Ba2In2O5 in Ima2, +1% biaxial strain in the (001) plane, other dimensions held | r2SCAN meta-GGA | nearest-neighbor distance averaged over all atoms: 2.231 Å | minimum distance from O to its nearest neighbors: 2.059 Å | d_max from O to its first coordination shell: 2.348 Å
monoclinic ordered Cd0.2Mg0.4Zn0.4Se0.2Te0.8 in Cm | optPBE-vdW | hole effective mass (harmonic mean over directions): 0.315 m₀